Calculated properties

Cu2HfSe2S (P2_1/m, No. 11) by DFT (PBEsol) => E_f -0.79 eV/atom
Ba2HgP2 (Cmc21) by MS1 (remark: doubtful: it includes the strain energy of another functional's geometry) => E_f -0.94 eV/atom
Sr3Sn2GeF18 (R32, No. 155) by LAK (remark: doubtful: it includes the strain energy of another functional's geometry) => E_f -3.39 eV/atom
MgNiO3 (Pnma) by r2SCAN meta-GGA => E_f -1.66 eV/atom